Calculated properties

At the r2SCAN+rVV10 level, a single Al adatom on monolayer h-BN shows a shortest interatomic distance to B at the top of the lowest hopping barrier of 2.97 Å, a h_TS of the easiest hop (zero at the clean surface's outermost atom) of 2.87 Å, a Bader charge at the saddle point for the most favorable hop of 0.07 e and an adatom spin moment magnitude (Hirshfeld) at the lowest-barrier hopping saddle point of 0.81 Bohr magnetons.